formula  symmetry  system  theory  remark  E_form [eV/atom]  observed
YMn2O6  P-31m  -  r²SCAN  -  -2.45  -
ZrFe2In5  I4/mmm  -  PET-OMat-S (machine-learned potential)  -  0.06  -
SrMg2Cu  Cmcm  -  PBEsol  -  -0.09  -
C7H4Br2S  P21/m  -  LDA  doubtful: it includes the strain energy of another functional's geometry  0.10  -
Zr3Ni4Sb2As2  I-42m  -  mBEEF  doubtful: it includes the strain energy of another functional's geometry  -0.78  -
Zn4Te2SSe  Cm  -  WC  doubtful: it includes the strain energy of another functional's geometry  -0.53  -
V2ZnO  Cmcm  -  r²SCAN  -  -1.06  -
Cr7Ge  I4/mmm  -  PBEsol  doubtful  -0.01  -
ScTiPbN  P-3m1  ordered P-3m1 structure with 17% unlike-atom pairs  TM  doubtful: it includes the strain energy of another functional's geometry  -1.12  -
CrSi (chromium monosilicide)  P212121  -  MACE-MPA-0 (machine-learned potential)  -  -0.31  CrSi (P213): formation enthalpy -53.3 kJ/mol (298 K, Knudsen effusion mass spectrometry)
Hf3Co2Cu3  P-62m  -  MS-B86bl  -  -0.24  -
SrAgZn  P-62m  -  r2SCAN+SOC  -  -0.19  -
Rb2SrZn2S4  C2/m  -  PBEsol  -  -1.27  -
CsPbSiO3F  P-6m2  -  HSE06  -  -2.06  -
LuGaO3  P63/mmc  -  r²SCAN  -  -3.00  -
wurtz-stannite Ag2CdSiS4  -  -  LAK  doubtful: it includes the strain energy of another functional's geometry  -0.67  -